First-principles data

Compound & System & Functional & Remark & Result \\
\hline
low-density a-InGaZnO4 (ρ = 4.75 g/cm³) & O atom (bonded to 2 In, 1 Ga and 1 Zn; 3.04 Å from the defect) at interstitial H (charge -1; as H on metal; nearest metals Ga at 1.7 Å, In at 2.0 Å, In at 2.4 Å, In at 3.2 Å and Ga at 3.4 Å) & LAK on r²SCAN geometries & such values missed their lab check; a learned potential made the glass; usually not the lowest form at this charge; the sign means little, as η is near 1 & ¹⁷O quadrupolar coupling constant C_Q -2.61 MHz \\
a-Ga2O3 & O atom (bonded to 3 Ga; 3.50 Å from the defect) at an O vacancy holding two H (charge 0; as two H on metals; the missing O was bonded to 4 Ga; nearest metals Ga at 1.8 Å, Ga at 2.1 Å, Ga at 2.2 Å, Ga at 2.3 Å and Ga at 3.2 Å) & r2SCAN meta-GGA & such values missed their lab check; a learned potential made the glass & ¹⁷O quadrupolar coupling constant C_Q 3.63 MHz; electric field gradient asymmetry parameter 0.51 \\
amorphous 2:2:1 indium-gallium-zinc oxide & O atom (of a hydroxyl; neighbours Zn at 2.02 Å (which has 4 O), In at 2.12 Å (5 O); H at 0.978 Å; 0.98 Å from the defect) at interstitial H (charge +1; as a hydroxyl; nearest metals Zn at 2.4 Å, In at 2.4 Å, Zn at 2.6 Å, Ga at 2.7 Å and Zn at 2.9 Å) & LAK on r²SCAN geometries & such values missed their lab check; a learned potential made the glass & ¹⁷O quadrupolar coupling constant C_Q 6.49 MHz; electric field gradient asymmetry parameter 0.70 \\
amorphous oxide of In and Ga in the atomic ratio 1:1 & O atom (bonded to 1 In and 2 Ga at 1.86 to 2.18 Å), quenched structure 3, no defects & r²SCAN with semicore states & such values missed their lab check; a learned potential made the glass & ¹⁷O quadrupolar coupling constant C_Q 5.67 MHz \\
amorphous 2:1:2 indium-gallium-zinc oxide & O atom (bonded to 3 In; 2.91 Å from the defect) at an O vacancy holding one H (charge -1; as H on metal; the missing O was bonded to 3 In and 1 Ga; nearest metals Ga at 1.6 Å, In at 2.2 Å, In at 2.4 Å, In at 2.5 Å and Ga at 3.4 Å) & HSE06 on r²SCAN geometries & such values missed their lab check; a learned potential made the glass; the structure isn't a minimum in HSE06; it may ionize in a larger cell; metals trap two of the electrons, and in HSE06 such forms are almost never as stable as charge +1 & ¹⁷O quadrupolar coupling constant C_Q 6.32 MHz \\
amorphous 1:1:4 indium-gallium-zinc oxide & O atom (bonded to 1 In, 1 Ga and 1 Zn; 3.32 Å from the defect) at interstitial H (charge -1; as H on metal; nearest metals Ga at 1.6 Å, Zn at 2.6 Å, Zn at 2.9 Å, Zn at 3.0 Å and Zn at 3.0 Å) & HSE06 on r²SCAN geometries & such values missed their lab check; a learned potential made the glass; usually not the lowest form at this charge & ¹⁷O quadrupolar coupling constant C_Q 5.53 MHz \\
amorphous 10:1:1 indium-gallium-zinc oxide & O atom (bonded to 3 In and 1 Ga; 3.31 Å from the defect) at interstitial H (charge +1; as a hydroxyl; nearest metals In at 2.6 Å, In at 2.7 Å, In at 2.7 Å, Ga at 2.9 Å and In at 3.0 Å) & LAK on r²SCAN geometries & such values missed their lab check; a learned potential made the glass; the sign means little, as η is near 1 & ¹⁷O quadrupolar coupling constant C_Q -2.06 MHz \\
amorphous oxide of Ga and Zn in the atomic ratio 5:1 & O atom (bonded to 3 Ga; 2.98 Å from the defect) at interstitial H (charge -1; as a hydroxyl; nearest metals Ga at 2.3 Å, Zn at 2.4 Å, Ga at 2.5 Å, Ga at 2.6 Å and Ga at 2.7 Å) & r2SCAN meta-GGA & such values missed their lab check; a learned potential made the glass; metals trap two of the electrons, and in HSE06 such forms are almost never as stable as charge +1; includes a lasting rearrangement of the glass & ¹⁷O quadrupolar coupling constant C_Q 3.82 MHz; electric field gradient asymmetry parameter 0.42 \\
amorphous 4:2:3 indium-gallium-zinc oxide & O atom (bonded to 3 In; 3.18 Å from the defect) at an O vacancy holding one H (charge -1; as H on metal; the missing O was bonded to 3 In; nearest metals In at 1.4 Å, In at 2.1 Å, In at 2.3 Å, Zn at 2.9 Å and Zn at 3.3 Å) & r2SCAN meta-GGA & such values missed their lab check; a learned potential made the glass; it may ionize in a larger cell; metals trap two of the electrons, and in HSE06 such forms are almost never as stable as charge +1; the sign means little, as η is near 1 & ¹⁷O quadrupolar coupling constant C_Q -3.68 MHz; electric field gradient asymmetry parameter 0.90 \\
amorphous 2:1:1 indium-gallium-zinc oxide & O atom (bonded to 1 In, 1 Ga and 1 Zn at 1.84 to 2.01 Å), quenched structure 5, no defects & LAK on r²SCAN geometries & such values missed their lab check; a learned potential made the glass & ¹⁷O quadrupolar coupling constant C_Q 5.31 MHz \\
amorphous oxide of In and Ga in the atomic ratio 3:1 & O atom (bonded to 2 In and 1 Ga; 3.52 Å from the defect) at an O vacancy holding two H (charge 0; as two H on metals; the missing O was bonded to 2 In and 2 Ga; nearest metals Ga at 2.1 Å, In at 2.1 Å, Ga at 2.2 Å, In at 2.5 Å and Ga at 3.3 Å) & LAK on r²SCAN geometries & such values missed their lab check; a learned potential made the glass & ¹⁷O quadrupolar coupling constant C_Q 3.99 MHz \\
amorphous 3:2:1 indium-gallium-zinc oxide & O atom (bonded to 2 In and 1 Ga; 3.82 Å from the defect) at an O vacancy (charge +2; the missing O was bonded to 2 In, 1 Ga and 1 Zn; nearest metals Zn at 2.5 Å, In at 2.8 Å, Ga at 2.8 Å, In at 3.3 Å and In at 3.5 Å) & HSE06 on r²SCAN geometries & such values missed their lab check; a learned potential made the glass; includes a lasting rearrangement of the glass & ¹⁷O quadrupolar coupling constant C_Q 5.19 MHz \\
amorphous 3:1:2 indium-gallium-zinc oxide & O atom (bonded to 2 In and 2 Zn at 2.00 to 2.21 Å), quenched structure 5, no defects & r²SCAN with semicore states & such values missed their lab check; a learned potential made the glass & ¹⁷O quadrupolar coupling constant C_Q 2.35 MHz \\
amorphous oxide of In and Zn in the atomic ratio 1:5 & O atom (bonded to 4 Zn at 1.93 to 1.99 Å), quenched structure 2, no defects & LAK on r²SCAN geometries & such values missed their lab check; a learned potential made the glass & ¹⁷O quadrupolar coupling constant C_Q 1.51 MHz \\
amorphous 1:4:1 indium-gallium-zinc oxide & O atom (bonded to 2 In and 2 Ga; 2.51 Å from the defect) at an O vacancy holding two H (charge 0; as two H on metals; the missing O was bonded to 1 In and 2 Ga; nearest metals Ga at 2.1 Å, Ga at 2.4 Å, In at 2.5 Å, Ga at 2.9 Å and Ga at 3.3 Å) & LAK on r²SCAN geometries & such values missed their lab check; a learned potential made the glass & ¹⁷O quadrupolar coupling constant C_Q -2.59 MHz \\
amorphous In-Ga-Zn oxide (In:Ga:Zn = 2:3:1) & O atom (bonded to 3 In; 3.50 Å from the defect) at an O vacancy (charge 0; the missing O was bonded to 1 In and 3 Ga; nearest metals In at 1.8 Å, Ga at 2.0 Å, Ga at 2.3 Å, Ga at 2.3 Å and Zn at 3.5 Å) & LAK on r²SCAN geometries & such values missed their lab check; a learned potential made the glass; the sign means little, as η is near 1 & ¹⁷O quadrupolar coupling constant C_Q 4.58 MHz \\
amorphous 1:2:1 indium-gallium-zinc oxide & O atom (bonded to 2 In and 2 Ga at 1.86 to 2.41 Å), quenched structure 2, no defects & LAK on r²SCAN geometries & such values missed their lab check; a learned potential made the glass & ¹⁷O quadrupolar coupling constant C_Q -1.46 MHz \\
amorphous 1:3:6 indium-gallium-zinc oxide & O atom (bonded to 1 Ga and 2 Zn; 1.78 Å from the defect) at interstitial H (charge +1; as a hydroxyl; nearest metals Zn at 2.4 Å, Zn at 2.5 Å, Zn at 2.5 Å, Zn at 2.6 Å and Ga at 2.8 Å) & HSE06 on r²SCAN geometries & such values missed their lab check; a learned potential made the glass & ¹⁷O quadrupolar coupling constant C_Q -3.83 MHz \\
amorphous In-Ga-Zn oxide (In:Ga:Zn = 3:1:1) & O atom (bonded to 3 In and 1 Ga; 3.30 Å from the defect) at an O vacancy (charge 0; the missing O was bonded to 2 In and 1 Ga; nearest metals Ga at 1.6 Å, In at 1.9 Å, In at 2.6 Å, In at 3.5 Å and In at 3.7 Å) & LAK on r²SCAN geometries & such values missed their lab check; a learned potential made the glass; it may ionize in a larger cell; the sign means little, as η is near 1 & ¹⁷O quadrupolar coupling constant C_Q 2.40 MHz \\